Calculated properties

We ran HSE06 on a Ga-site vacancy (V(Ga)) in GaP (charge 0, spin 3/2, about Td symmetry, nucleus: P with 3 Ga at 2.36 Å, with the most spin, mean of 4 alike) (remark: the isotropic part lacks core polarization) and found that its principal ³¹P hyperfine value (smallest in size) is 101 MHz, its principal ³¹P hyperfine value (middle in size) is 101 MHz and its principal ³¹P hyperfine value (largest in size) is 277 MHz.
When a substitutional F impurity at the O site neighboring a substitutional P impurity at the Si site (F(O)–P(Si)) in low quartz (SiO2) (charge -1, spin 1/2, about C1 symmetry, nucleus: P with 3 O at 1.62 to 1.74 Å and 1 Si at 2.47 Å, part of the defect and with the most spin) is calculated with HSE06 (remark: this charge is never the stable one; the isotropic part lacks core polarization), the principal ³¹P hyperfine value (smallest in size) is 675 MHz, the principal ³¹P hyperfine value (middle in size) is 718 MHz and the principal ³¹P hyperfine value (largest in size) is 1061 MHz.
When a substitutional O impurity at the P site (O(P)) in InP (charge 0, spin 1/2, about Td symmetry, nucleus: P with 4 In at 2.56 Å, 10.22 Å from the atom with the most spin, mean of 4 alike) is calculated with HSE06 (remark: the isotropic part lacks core polarization), the principal ³¹P hyperfine value (smallest in size) is 3.57 MHz, the principal ³¹P hyperfine value (middle in size) is 3.57 MHz and the principal ³¹P hyperfine value (largest in size) is 3.79 MHz.
When P on Si's site next to P on Si's site in β-Si3N4 (P63/m) (charge -1, spin 1/2, about C1 symmetry, nucleus: P with 2 N at 1.73 to 1.76 Å, part of the defect and with the most spin) is calculated with HSE06 (remark: this charge is never the stable one; the isotropic part lacks core polarization), the principal ³¹P hyperfine value (smallest in size) is 51.8 MHz, the principal ³¹P hyperfine value (middle in size) is 79.1 MHz and the principal ³¹P hyperfine value (largest in size) is 854 MHz.
We ran HSE06 on a substitutional P impurity at the Al site (P(Al)) in AlN (charge -1, spin 1/2, about Cs symmetry, nucleus: P with 2 N at 1.77 Å, part of the defect and with the most spin) (remark: this charge is never the stable one; the isotropic part lacks core polarization) and found that its principal ³¹P hyperfine value (smallest in size) is 252 MHz, its principal ³¹P hyperfine value (middle in size) is 282 MHz and its principal ³¹P hyperfine value (largest in size) is 941 MHz.
When P on N's site next to interstitial H in wurtzite GaN (P63mc) (charge 0, spin 1/2, about Cs symmetry, nucleus: P with 1 H at 1.69 Å and 4 Ga at 2.22 to 2.27 Å, part of the defect, 1.69 Å from the atom with the most spin) is calculated with HSE06 (remark: this charge is never the stable one; the isotropic part lacks core polarization), the principal ³¹P hyperfine value (smallest in size) is 257 MHz, the principal ³¹P hyperfine value (middle in size) is 264 MHz and the principal ³¹P hyperfine value (largest in size) is 348 MHz.
We ran HSE06 on a substitutional P impurity at the Si site (P(Si)) in sinoite (Si2N2O) (charge 0, spin 1/2, about C1 symmetry, nucleus: P with 1 O at 1.69 Å and 3 N at 1.70 to 1.81 Å, part of the defect and with the most spin) (remark: this charge is never the stable one; the isotropic part lacks core polarization) and found that its principal ³¹P hyperfine value (smallest in size) is 3043 MHz, its principal ³¹P hyperfine value (middle in size) is 3086 MHz and its principal ³¹P hyperfine value (largest in size) is 3437 MHz.